Q: What does transition-state theory on r2SCAN+rVV10 give for the reaction N-H* + Hf(MeCp)2Me2 → N-Hf(MeCp)2Me* + CH4 (Hf(MeCp)2Me2 = dimethylbis(methylcyclopentadienyl)hafnium) at a full inhibitor layer of acetylacetone (enol) (bound by Hacac + NH2* → C5H7O2* + NH3; 3.4 per nm²) on non-crystalline Si3N4 with 4.3 surface NH2 and 4.3 surface NH per square nanometer (in-plane cell area 1.16 nm², pressure of the gas 10 Pa) (remark: not checked against measurements; from a constrained structure, not a true saddle; its edge-sharing tetrahedra may be unusually reactive; one patch of a glass that a learned potential made; the final products' energy is unknown; the slab has a lower form; with estimated vibrations)?
A: The log10 of the site-normalized net reaction rate in s⁻¹ at 150 °C, with competing channels neglected is -96.1, the log10 of the site-normalized net reaction rate in s⁻¹ at 250 °C, with competing channels neglected is -78.4 and the log10 of the site-normalized net reaction rate in s⁻¹ at 350 °C, with competing channels neglected is -66.3.

Task: estimate the r2SCAN+rVV10 on rev-vdW-DF2 geometries result for an ordered monolayer of the phosphonic acid C8H19O3P (R-PO(OH)2 → RPO3H* + ½ H2, R = octyl) on (100) face of bare copper (molecules packed at 5.26 per nm², 2 to a cell) (remark: not checked against measurements; a proton has passed between the heads, so the equation gives their average form).
Answer: energy change per molecule on reaction of the gas with the uncoated surface (negative if energy is released) -2.61 eV

Task: estimate the vdW-DF2 result for atomic S adsorbed on bare NiSi(010), in the setting Pnma, whose b is the shortest axis (adsorbate density 0.89 nm^-2) (remark: the thin slab distorts; the surface is metastable, as it has a lower form; a bond of the surface opens).
Answer: d_min(S_ads-Si_surf) 2.26 angstrom

Q: What does LAK on r2SCAN geometries give for an O atom (bonded to 2 In and 2 Zn; 2.83 Å from the defect) at an O vacancy holding one H (charge -1; as H on metal; the missing O was bonded to 1 In, 1 Ga and 2 Zn; nearest metals In at 1.9 Å, Ga at 1.9 Å, Zn at 2.4 Å, Zn at 2.4 Å and Zn at 3.4 Å) in amorphous phase of In-Ga-Zn-O with 2:1:3 cation stoichiometry (remark: such values missed their lab check; a learned potential made the glass; it may ionize in a larger cell; metals trap two of the electrons, and in HSE06 such forms are almost never as stable as charge +1)?
A: The C_Q(¹⁷O) is 4.25 MHz.

Task: estimate the r2SCAN+SOC result for Ba3Pb5 [Cmcm, no. 63] (DFT-r2SCAN optimised structure, b_0 < a_0 < c_0).
Answer: ballistic conductance per unit area across the (001) plane 0.135 ×10¹⁵ S/m², ballistic conductance per unit area across the (100) plane 0.129 ×10¹⁵ S/m², ballistic conductance per unit area across the (010) plane 0.152 ×10¹⁵ S/m², ballistic conductance per unit area across the (110) plane 0.150 ×10¹⁵ S/m², ballistic conductance per unit area across the (101) plane 0.127 ×10¹⁵ S/m² and ballistic conductance per unit area across the (011) plane 0.152 ×10¹⁵ S/m²

Task: estimate the r2SCAN+rVV10//rev-vdW-DF2 result for cleavage of hydrogen from surface-bound CH3NH2, with CH2NH2 and H both staying adsorbed, on CoSi2(111) terminated by silicon (remark: not checked against measurements).
Answer: reaction energy E_rxn, non-interacting separate adsorbates 0.39 eV

Task: estimate the HSE06 on r2SCAN geometries result for In2O3 (cubic, Ia-3) with a substitutional Hf content of 9.5×10²⁰/cm³ (3.12% of In lattice sites) (neutral impurity under periodic boundary conditions, site surrounded by 6 O, site-symmetry group 2, cell held at the undoped r2SCAN lattice, without spin-orbit coupling) (remark: this method missed its lab check; another form is close in energy, and other methods may prefer it).
Answer: computed Δ(E_C − E_V) on doping for the host-like band edges -0.007 eV

Task: estimate the DFT-HSE06 result for the Li-H pair (Li_Mg–H_i) in MgO [Fm-3m, no. 225] (lowest-energy structure taken separately for each charge) (remark: not checked against measurements).
Answer: relaxation volume of the defect with charge 0 2.1 Å3, biaxial strain coefficient of the defect formation energy ((001) plane, tensile positive), lowest value over all orientations, charge state 0 -38 meV/%, (dE_f/dε_∥)_max over orientations, (001) biaxial strain, tension positive, q = 0 -23 meV/%, rate of change of the formation energy with uniaxial-stress tensile strain along [110], q = 0, lowest value over orientations -53 meV/% and strain derivative of the defect formation energy for uniaxial stress along [110] (tensile strain positive), charge state 0, maximum over defect orientations 17 meV/%

Q: What does r2SCAN+rVV10 give for 4-atom In nucleus on a W(110) substrate (minimum-energy configuration found, non-reacted with the surface) (remark: this method missed its lab check)?
A: The E_b/n relative to isolated adatoms (positive = attractive) is 0.22 eV, the dissociation energy for loss of one atom as an isolated adatom is 0.39 eV, the average binding energy per atom of the supported cluster, free-atom reference (positive = bound) is 3.57 eV and the energy to split into supported clusters of 2 and 2 atoms is 0.47 eV.

Task: estimate the DFT-PBEsol result for Ga7Rb [R-3m, no. 166] (r2SCAN lattice parameters and atomic positions).
Answer: ⟨v_F⟩ 6.34 ×10⁵ m/s

Q: What does r2SCAN+rVV10 give for a surface Si atom (bonded to 3 Si and 4 Ti, and to C of the adsorbate; 0.2 Å above the adsorbate-free surface's top heavy atom) beside intact adsorbed acetylacetone (enol) on bare C54-TiSi2(001) (coverage 0.64 per nm²) (remark: the thin slab distorts; the surface is metastable, as it has a lower form)?
A: The minimum bond distance r_min(Si–Si) is 2.54 angstrom, the maximum Si–Si bond length is 2.61 angstrom, the length of the shortest silicon–titanium bond is 2.62 angstrom, the longest Si-Ti bond distance is 2.87 angstrom and the Si(surface)-C(adsorbate) bond distance is 2.00 angstrom.

Q: What does LAK on r2SCAN geometries give for an In atom (bonded to 6 O; to 5 O without the defect; 3.47 Å from the defect) at an O vacancy (charge +2; the missing O was bonded to 4 In; nearest metals In at 1.9 Å, In at 2.3 Å, In at 2.6 Å, In at 2.8 Å and In at 3.0 Å) in glassy In2O3 (remark: such values missed their lab check, which had only other elements; a learned potential made the glass)?
A: The quadrupole coupling constant C_Q of ¹¹⁵In is 317 MHz.